First-principles data

Al1 Mg2 Na1 S4 in I-42m, (100) facet, slab thickness = 9.0 Å by WC → electron affinity (EA) 3.58 eV
Ga1 Y9 Zn2 in Cmmm by DFT-PBEsol → V/N 26.6 Å³/atom
Al1 Ga1 In2 P4 in I-42m, Si-for-Al substitution (SiAl), site fraction 1/4 by DFT-r2SCAN → calculated maximum bandgap in the neighbourhood of the Fermi energy 1.455 eV, calculated HOMO-LUMO gap 0.000 eV [measured: undoped Al0.25Ga0.25In0.5P (alloy, F-43m): band gap 2.25 eV (disordered alloy, at direct-indirect crossover composition)]
palladium triphosphide in Im-3, As-for-P substitution (AsP), site fraction 1/24 by TM (remark: doubtful: it includes the strain energy of another functional's geometry) → substitution energy 0.23 eV
Ni1 Ru2 V1 in P4/mmm by WC → density of states N(E) averaged over approximately E_F ± 0.4 eV 0.841 states/eV per atom
ordered In0.2Al0.8Sb in I-4m2, (100) facet, slab thickness = 8.8 Å by MGGAC → IP 5.45 eV
wurtzite CdTe in P63mc by DFT-r2SCAN → unit-cell edge length a 4.632 Å, c 7.597 Å, density 5.647 g cm⁻³, nearest-neighbor distance averaged over all atoms 2.840 Å, minimum distance between any two atoms 2.840 Å [measured: a = 4.57, c = 7.47 Å (hexagonal), density 5.9 g/cm³ (wurtzite, 300 K)]
ordered Sn0.5Ge0.5Se, neutral Ge-site vacancy (VGe) (site 1 of 2) in a sheet, 32 atoms per supercell by DFT-PBEsol (remark: doubtful) → workfunction 4.70 eV
Al1 La2 O6 Y1 in R-3, Ca-for-Y substitution (CaY), site fraction 1/4 by DFT-PBEsol → substitution energy 3.65 eV
ordered In0.25Al0.75Sb in Cm, (010) facet, slab thickness = 6.6 Å by DFT-PBEsol → surface energy γ 0.60 J/m^2
Ca2 Ge3 In1 Ir4 in C222, Co-for-Ir substitution (CoIr) (site 1 of 3), site fraction 1/12 by DFT-r2SCAN → substitution energy 1.04 eV
Ag12 Ba1 Sr2 in Fmmm by DFT-PBEsol → average distance d_avg from Ba to the 16 nearest atoms 3.550 Å
Pd4CuSn in C2/m by optB88-vdW → density of states N(E) averaged over approximately E_F ± 0.4 eV 0.457 states/eV per atom
Cs1 Cu1 Se3 Zr1 in Cmcm, S-for-Se substitution (SSe) (6-fold site), site fraction 1/18 by PET-OMat-S (machine-learned potential) → substitution energy -0.27 eV
Fe2 Te1 in P-3m1, two-dimensional (2D) nanosheet, 2-layer by DFT (LDA) → workfunction 4.35 eV
Ba1 Ca2 O1 Sb2 Sr1 in Imm2 by MACE-MPA-0 (machine-learned potential) → polycrystalline shear modulus in the Voigt-Reuss-Hill approximation 22.68 GPa, VRH Young's modulus 56.57 GPa, maximum zone-centre phonon frequency ω_max of the modelled cell 279.0 cm⁻¹, ΔE_mix vs. I4mm BaSr3Sb2O and I4mm BaCa3Sb2O 30.97 meV per atom, VRH Poisson's ratio 0.247, isotropic aggregate V_P 3.888 km s⁻¹
MgHf2Ni9 in P4/mmm, W substituting for Hf, 1 in 8 by DFT-PBEsol → density of states N(E) averaged over approximately E_F ± 0.4 eV 0.779 states/eV per atom, spin polarisation near the Fermi level -15.20 %, net spin magnetic moment per cell 2.605 μ_B, highest spin moment of any atom 0.262 μ_B
Ca3 In1 O1 in P6_3/mmc, (11-20) facet, slab thickness = 10.2 Å by DFT-r2SCAN → nearest-neighbor distance averaged over all atoms 2.555 Å, z_max − z_min of the slab's atomic positions 10.03 Å, minimum distance between any two atoms 2.333 Å
Au2 Ca1 Ga1 Ge1 in P4/nmm by v2-sregTM → density of states N(E) averaged over approximately E_F ± 0.2 eV 0.409 states/eV per atom
Al2 Sc1 Si2 in P-3m1 by PET-OMAD-S (machine-learned potential) → E_f -0.32 eV/atom
Ag1 Pt8 in P-31m, (0001) facet, slab thickness = 13.6 Å by DFT (LDA) → calculated band gap 0.00 eV
USb in Fm-3m, (001) surface, 9.1 Å film by PBEsol+SOC → total magnetic moment per atom 1.12 μB/atom
Ba2Sr2SnS5 in Cm by DFT-PBEsol (remark: doubtful) → m_e* 0.46 mₑ
NaSO2Br in P21/m, (010) surface, 11.0 Å film by OFR2 → IP 6.19 eV